| Crystal | Space group | Method | Magnetisation [T] |
|---|---|---|---|
| NH₄Fe(HCO₂)Cl₂ | C2/c | r2SCAN+U+rVV10 | 0.33 |